tetragonal AuBaSn3 in I4mm by HISS => density of states within about 0.2 eV of the Fermi energy 0.183 states/eV per atom